First-principles data

Sr5Bi2O2 (P4/mmm); r2SCAN + spin-orbit coupling; VB spin splitting: 0.00 meV; linear spin-splitting coefficient for holes: 0.00 eV Å; conduction band spin-splitting energy: 0.00 meV; conduction-band spin-splitting coefficient α: 0.00 eV Å